First-principles data

Compound  Space group  Case  Functional  Ordering energy from a machine-learning potential, with cells relaxed by the potential rather than by DFT [meV per atom]
La5DyAl2  Amm2, orthorhombic  pair: Dy La  a learned potential, in random cells that it relaxed and DFT didn't  1
BaAuSi  P-6m2, hexagonal  pair: Au Si  a learned potential, in random cells that it relaxed and DFT didn't  10
PtCuBe2  Fm-3m, cubic  pair: Cu Pt  a learned potential, in random cells that it relaxed and DFT didn't  34